{"compound": "BaCuSb", "space_group": "P63/mmc", "method": "r2SCAN meta-GGA", "G [GPa]": 32, "E [GPa]": 80}
{"compound": "B2BaHfO6", "space_group": "#148", "system": "(0001) facet", "method": "r2SCAN meta-GGA", "surface energy σ [J/m^2]": 0.66}
{"compound": "AsIn2Te3", "space_group": "#71", "method": "r2SCAN+rVV10", "G [GPa]": 23, "E [GPa]": 61}
{"compound": "Al2PbS4", "space_group": "#66", "system": "(010) facet", "method": "r2SCAN meta-GGA", "surface energy σ [J/m^2]": 0.20}
{"compound": "CdMg2S4Zn", "space_group": "#121", "method": "a fit to the RPA's screening (on r2SCAN's bands)", "screening wave vector [Å⁻¹]": 1.23}
{"compound": "Ca2GdO3", "space_group": "#164", "method": "HSE06 hybrid DFT", "cell volume per atom [A^3/atom]": 14.0}
{"compound": "Ca2O10Si2TiZr", "space_group": "#2", "system": "(110) facet", "method": "r2SCAN+rVV10", "electron affinity Eea calculated with a semilocal XC functional [eV]": 3.79, "ionisation potential from a semi-local functional [eV]": 7.49}
{"compound": "Ca2Ge2Ru", "space_group": "#12", "method": "r2SCAN meta-GGA", "compression modulus [GPa]": 65}
{"compound": "C3GaNSi3", "space_group": "#6", "method": "r2SCAN meta-GGA", "r2SCAN electronic dielectric constant": 6.26}
{"compound": "O3P4S6", "space_group": "#11", "system": "(11-1) facet", "method": "r2SCAN+rVV10", "surface energy σ [J/m^2]": 0.14}
{"compound": "Ag8Al7HfTe16", "space_group": "#82", "method": "GGA-PBEsol", "compression modulus [GPa]": 49}
{"compound": "Ga2Li2Se3Te", "space_group": "#5", "method": "r2SCAN meta-GGA", "formation energy from the elements [eV/atom]": -0.97}